First-principles data

Within DFT-r2SCAN, crystalline Ti on amorphous ZrO2 with 7 O/nm² between them (remark: a learned potential made the glass) is found to have a vacuum WF of the gate electrode with the dielectric removed of 3.847 eV and an unrelaxed interfacial separation energy per unit area of 3.249 J/m².
Within DFT-r2SCAN, Au₃Ta on top of a-HfO₂ (remark: a learned potential made the glass) is found to have a vacuum WF of the gate electrode with the dielectric removed of 4.643 eV and an unrelaxed interfacial separation energy per unit area of 1.084 J/m².
Within DFT-r2SCAN, largely disordered Al3Ni on amorphous ZrO2 with 2 O/nm² between them (remark: a learned potential made the glass) is found to have a vacuum WF of the gate electrode with the dielectric removed of 4.312 eV and an unrelaxed interfacial separation energy per unit area of 2.951 J/m².
Within DFT-r2SCAN, crystalline Nb₃Al on top of a-HfO₂, with 2 O/nm² at the interface (remark: a learned potential made the glass) is found to have a vacuum WF of the gate electrode with the dielectric removed of 4.463 eV and an unrelaxed interfacial separation energy per unit area of 2.825 J/m².
La3Ti on amorphous HfSiO4 was studied in DFT-r2SCAN (remark: a learned potential made the glass), where its vacuum WF of the gate electrode with the dielectric removed equals 2.659 eV.
Within DFT-r2SCAN, largely disordered Mg₃Pt on top of a-Al₂O₃, with 2 O/nm² at the interface (remark: a learned potential made the glass) is found to have a vacuum WF of the gate electrode with the dielectric removed of 3.663 eV and an unrelaxed interfacial separation energy per unit area of 2.808 J/m².
Within DFT-r2SCAN, crystalline AlRu on top of a-ZrO₂, with 7 O/nm² at the interface (remark: a learned potential made the glass) is found to have a vacuum WF of the gate electrode with the dielectric removed of 5.037 eV and an unrelaxed interfacial separation energy per unit area of 3.296 J/m².
Within DFT-r2SCAN, crystalline Mo₃AlC₄ on top of a-ZrO₂, with 2 O/nm² at the interface (remark: a learned potential made the glass) is found to have a vacuum WF of the gate electrode with the dielectric removed of 4.946 eV and an unrelaxed interfacial separation energy per unit area of 2.782 J/m².
Au on top of a-HfO₂ was studied in DFT-r2SCAN (remark: a learned potential made the glass), where its vacuum WF of the gate electrode with the dielectric removed equals 5.125 eV and its unrelaxed interfacial separation energy per unit area equals 0.464 J/m².
CrPd on top of a-ZrO₂ was studied in DFT-r2SCAN (remark: a learned potential made the glass), where its vacuum WF of the gate electrode with the dielectric removed equals 4.298 eV and its unrelaxed interfacial separation energy per unit area equals 1.996 J/m².
Within DFT-r2SCAN, crystalline HfZr on top of a-HfO₂, with 4.5 O/nm² at the interface (remark: a learned potential made the glass) is found to have a vacuum WF of the gate electrode with the dielectric removed of 3.897 eV and an unrelaxed interfacial separation energy per unit area of 3.332 J/m².
Within DFT-r2SCAN, largely disordered Ti3Sc on amorphous Al2O3 with 2 O/nm² between them (remark: a learned potential made the glass) is found to have a vacuum WF of the gate electrode with the dielectric removed of 3.334 eV and an unrelaxed interfacial separation energy per unit area of 4.157 J/m².
Within DFT-r2SCAN, crystalline OsW on top of a-Al₂O₃, with 7 O/nm² at the interface (remark: a learned potential made the glass) is found to have a vacuum WF of the gate electrode with the dielectric removed of 5.574 eV and an unrelaxed interfacial separation energy per unit area of 1.411 J/m².
Within DFT-r2SCAN, largely disordered La₃Mg on top of a-ZrO₂ (remark: a learned potential made the glass) is found to have a vacuum WF of the gate electrode with the dielectric removed of 2.814 eV and an unrelaxed interfacial separation energy per unit area of 3.723 J/m².
Within DFT-r2SCAN, Sn₃Y on top of a-HfO₂ (remark: a learned potential made the glass) is found to have a vacuum WF of the gate electrode with the dielectric removed of 3.326 eV and an unrelaxed interfacial separation energy per unit area of 1.281 J/m².
Within DFT-r2SCAN, CoTc on top of a-HfO₂ (remark: a learned potential made the glass) is found to have a vacuum WF of the gate electrode with the dielectric removed of 4.309 eV and an unrelaxed interfacial separation energy per unit area of 2.502 J/m².
crystalline Ti₃AlC₄ on top of a-Al₂O₃, with 4.5 O/nm² at the interface was studied in DFT-r2SCAN (remark: a learned potential made the glass), where its vacuum WF of the gate electrode with the dielectric removed equals 4.567 eV.
Within DFT-r2SCAN, largely disordered AlCa on amorphous HfO2 with 7 O/nm² between them (remark: a learned potential made the glass) is found to have a vacuum WF of the gate electrode with the dielectric removed of 2.941 eV.
crystalline MoTa on top of a-ZrO₂, with 7 O/nm² at the interface was studied in DFT-r2SCAN (remark: a learned potential made the glass), where its vacuum WF of the gate electrode with the dielectric removed equals 5.278 eV and its unrelaxed interfacial separation energy per unit area equals 2.796 J/m².
crystalline YZrN₂ on top of a-Al₂O₃, with 7 O/nm² at the interface was studied in DFT-r2SCAN (remark: a learned potential made the glass), where its vacuum WF of the gate electrode with the dielectric removed equals 4.576 eV.
largely disordered Zn on top of a-Al₂O₃, with 7 O/nm² at the interface was studied in DFT-r2SCAN (remark: a learned potential made the glass), where its vacuum WF of the gate electrode with the dielectric removed equals 4.776 eV.
largely disordered Al₃Ni on top of a-Al₂O₃ was studied in DFT-r2SCAN (remark: a learned potential made the glass), where its vacuum WF of the gate electrode with the dielectric removed equals 4.200 eV and its unrelaxed interfacial separation energy per unit area equals 2.369 J/m².
FeNb on top of a-HfO₂ was studied in DFT-r2SCAN (remark: a learned potential made the glass), where its vacuum WF of the gate electrode with the dielectric removed equals 3.778 eV and its unrelaxed interfacial separation energy per unit area equals 2.837 J/m².
Within DFT-r2SCAN, crystalline TaTi on top of a-HfO₂, with 2 O/nm² at the interface (remark: a learned potential made the glass) is found to have a vacuum WF of the gate electrode with the dielectric removed of 4.310 eV and an unrelaxed interfacial separation energy per unit area of 3.669 J/m².